Calculated properties

r²SCAN predicts that Hᵢ in Ge₄Hf₂Ni₃ (Cmce, orthorhombic) has an interstitial hydrogen binding energy of -0.59 eV, a relaxation volume Ω_rel of an interstitial hydrogen atom of 3.6 Å3 and a change in the cell's net magnetic moment due to a single hydrogen interstitial of 0.00 μ_B.
r²SCAN predicts that interstitial H in TbNiAl4 (Cmcm) (remark: 4f moments left out) has an interstitial hydrogen binding energy of -0.21 eV, a relaxation volume Ω_rel of an interstitial hydrogen atom of 2.2 Å3 and a change in the cell's net magnetic moment due to a single hydrogen interstitial of 0.00 μ_B.
r²SCAN predicts that Hᵢ in CoNiSi₂Zr (P4/nmm, tetragonal) has an interstitial hydrogen binding energy of -0.61 eV, a relaxation volume Ω_rel of an interstitial hydrogen atom of 2.0 Å3 and a change in the cell's net magnetic moment due to a single hydrogen interstitial of 0.00 μ_B.
r²SCAN predicts that Hᵢ in Al₄LaSr (Imm2, orthorhombic) has an interstitial hydrogen binding energy of 0.64 eV, a relaxation volume Ω_rel of an interstitial hydrogen atom of 0.9 Å3 and a change in the cell's net magnetic moment due to a single hydrogen interstitial of -1.11 μ_B.
r²SCAN predicts that interstitial H in W4Re2B3 (I4/mcm) has an interstitial hydrogen binding energy of -0.76 eV, a relaxation volume Ω_rel of an interstitial hydrogen atom of 2.3 Å3 and a change in the cell's net magnetic moment due to a single hydrogen interstitial of 0.00 μ_B.
r²SCAN gives Hᵢ in Ga₃Ni₂ (P3̄m1, trigonal) an interstitial hydrogen binding energy of -0.76 eV, a relaxation volume Ω_rel of an interstitial hydrogen atom of 3.1 Å3 and a change in the cell's net magnetic moment due to a single hydrogen interstitial of 0.00 μ_B.
r²SCAN predicts that Hᵢ in Co₃Pu (C2/m, monoclinic) has an interstitial hydrogen binding energy of 0.22 eV, a relaxation volume Ω_rel of an interstitial hydrogen atom of 3.8 Å3 and a change in the cell's net magnetic moment due to a single hydrogen interstitial of -0.39 μ_B.
r²SCAN predicts that Hᵢ in Pr₂Pt₂Sc (C2/m, monoclinic) (remark: 4f moments left out) has an interstitial hydrogen binding energy of 0.91 eV, a relaxation volume Ω_rel of an interstitial hydrogen atom of 2.1 Å3 and a change in the cell's net magnetic moment due to a single hydrogen interstitial of -0.57 μ_B.
BEEF-vdW gives Hᵢ in CaPd₃ (Pm3̄m, cubic) an interstitial hydrogen binding energy of 0.27 eV, a relaxation volume Ω_rel of an interstitial hydrogen atom of 2.3 Å3 and a change in the cell's net magnetic moment due to a single hydrogen interstitial of 0.00 μ_B.
r²SCAN gives interstitial H in BaIr2Al9 (P6/mmm) an interstitial hydrogen binding energy of 0.10 eV, a relaxation volume Ω_rel of an interstitial hydrogen atom of 3.0 Å3 and a change in the cell's net magnetic moment due to a single hydrogen interstitial of 0.00 μ_B.
GGA-PBEsol gives Hᵢ in CrB-type BNi an interstitial hydrogen binding energy of -1.33 eV, a relaxation volume Ω_rel of an interstitial hydrogen atom of 3.1 Å3 and a change in the cell's net magnetic moment due to a single hydrogen interstitial of 0.00 μ_B.
r²SCAN predicts that interstitial H in Nd3CuAl5 (Imma) (remark: 4f moments left out) has an interstitial hydrogen binding energy of 0.08 eV, a relaxation volume Ω_rel of an interstitial hydrogen atom of 3.7 Å3 and a change in the cell's net magnetic moment due to a single hydrogen interstitial of 0.00 μ_B.
r²SCAN gives Hᵢ in NbSiY (P4/nmm, tetragonal) an interstitial hydrogen binding energy of 0.93 eV, a relaxation volume Ω_rel of an interstitial hydrogen atom of 0.8 Å3 and a change in the cell's net magnetic moment due to a single hydrogen interstitial of -0.94 μ_B.
r²SCAN gives Hᵢ in BaGdPt₂ (Pmmn, orthorhombic) an interstitial hydrogen binding energy of 0.48 eV, a relaxation volume Ω_rel of an interstitial hydrogen atom of 13.1 Å3 and a change in the cell's net magnetic moment due to a single hydrogen interstitial of -28.74 μ_B.
r²SCAN gives Hᵢ in Al₂Pt₅Y (I4/mmm, tetragonal) an interstitial hydrogen binding energy of -0.54 eV, a relaxation volume Ω_rel of an interstitial hydrogen atom of 4.6 Å3 and a change in the cell's net magnetic moment due to a single hydrogen interstitial of 0.00 μ_B.
GGA-PBEsol predicts that Hᵢ in Ir₂Si₂Th (I4/mmm, tetragonal) has an interstitial hydrogen binding energy of -0.45 eV, a relaxation volume Ω_rel of an interstitial hydrogen atom of 1.9 Å3 and a change in the cell's net magnetic moment due to a single hydrogen interstitial of 0.00 μ_B.
r²SCAN predicts that Hᵢ in Al₆Re (Cmcm, orthorhombic) has an interstitial hydrogen binding energy of -0.35 eV, a relaxation volume Ω_rel of an interstitial hydrogen atom of 2.5 Å3 and a change in the cell's net magnetic moment due to a single hydrogen interstitial of 0.00 μ_B.
r²SCAN predicts that Hᵢ in MgNiTb (Cmcm, orthorhombic) (remark: 4f moments left out) has an interstitial hydrogen binding energy of 0.42 eV, a relaxation volume Ω_rel of an interstitial hydrogen atom of 2.8 Å3 and a change in the cell's net magnetic moment due to a single hydrogen interstitial of 0.00 μ_B.
r²SCAN predicts that Hᵢ in Al₄La₂Th (Immm, orthorhombic) has an interstitial hydrogen binding energy of 0.98 eV, a relaxation volume Ω_rel of an interstitial hydrogen atom of 0.2 Å3 and a change in the cell's net magnetic moment due to a single hydrogen interstitial of -0.83 μ_B.
r²SCAN gives Hᵢ in BPd₆ (P2/c, monoclinic) an interstitial hydrogen binding energy of 0.33 eV, a relaxation volume Ω_rel of an interstitial hydrogen atom of 3.5 Å3 and a change in the cell's net magnetic moment due to a single hydrogen interstitial of 0.00 μ_B.
r²SCAN predicts that Hᵢ in Al₄LuNi (Cmcm, orthorhombic) has an interstitial hydrogen binding energy of -0.33 eV, a relaxation volume Ω_rel of an interstitial hydrogen atom of 1.9 Å3 and a change in the cell's net magnetic moment due to a single hydrogen interstitial of 0.00 μ_B.
r²SCAN gives Hᵢ in Ir₂NpSi₂ (I4/mmm, tetragonal) an interstitial hydrogen binding energy of -0.49 eV, a relaxation volume Ω_rel of an interstitial hydrogen atom of 2.7 Å3 and a change in the cell's net magnetic moment due to a single hydrogen interstitial of 0.09 μ_B.
r²SCAN predicts that Hᵢ in C₅Ta₄W (I4/m, tetragonal) has an interstitial hydrogen binding energy of -1.62 eV, a relaxation volume Ω_rel of an interstitial hydrogen atom of 5.9 Å3 and a change in the cell's net magnetic moment due to a single hydrogen interstitial of 0.00 μ_B.
r²SCAN predicts that Hᵢ in Cu₄ThY₂ (Imm2, orthorhombic) has an interstitial hydrogen binding energy of 0.90 eV, a relaxation volume Ω_rel of an interstitial hydrogen atom of 1.5 Å3 and a change in the cell's net magnetic moment due to a single hydrogen interstitial of -0.49 μ_B.